DFT results

| compound | system | theory | remark | change in Griffith work of interfacial separation per solute atom (Rice-Wang, negative if embrittling), solute kept at the site where cleavage finds it [eV] |
|---|---|---|---|---|
| Zn at the Σ13 (510)[001] symmetric tilt grain boundary in bcc Mo | one solute atom per 0.76 nm² | GGA-PBEsol | only its sign in r2SCAN was checked against measurements | -1.16 |